formula	symmetry	functional	remark	formation energy [eV per atom]	expt.
In2GaAlS6	P-6m2	r2SCAN+D4	doubtful: it includes the strain energy of another functional's geometry	-0.85	-
Al3B5N8	P3m1, no. 156	r2SCAN+D3(BJ)-ATM+SOC	doubtful: it includes the strain energy of another functional's geometry	-0.63	-
Ti3NbSi8	C222	DFT-PBEsol	-	-0.67	-
Y3Si2I	P-3m1, no. 164	DFT (LDA)	doubtful: it includes the strain energy of another functional's geometry	-0.95	-
LiMnCO4	Pnma, no. 62	PBE+U	-	-2.08	-
ordered Mg0.75Zn0.25Se	Cmmm, no. 65	DFT-r2SCAN	-	-1.21	-
FePtNi2	Pmma, no. 51	revPBE	-	-0.18	-
SrRuO3	Cmcm, no. 63	DFT-r2SCAN	doubtful: it includes the strain energy of another functional's geometry	-1.99	-
ordered Zr0.5Ti0.5Si	Pmc2_1, no. 26	LAK	doubtful: it includes the strain energy of another functional's geometry	-0.77	-
FeSi-type RuSi	P213	DFT-r2SCAN	-	-0.66	RuSi (phase not stated): formation enthalpy -84.5 kJ/mol (298 K)
Pb8SSe5Te2	Pm	DFT-r2SCAN	doubtful: it includes the strain energy of another functional's geometry	-0.60	-
cubic GeTe	Fm-3m, no. 225	DFT-r2SCAN	doubtful: it includes the strain energy of another functional's geometry	0.00	GeTe (R3m): formation enthalpy -7.8 kcal/mol (298 K)
In2SSe2	P3m1, no. 156	PBE+D3(BJ)	-	-0.53	-
CaMgAsCl	Pmm2, no. 25	PET-OMat-S (machine-learned potential)	-	-1.31	-
CSi2O6	C222, no. 21	DFT-PBE	doubtful: it includes the strain energy of another functional's geometry	-1.99	-
Bi3GaO6	R3, no. 146	DFT-PBE	-	-1.28	-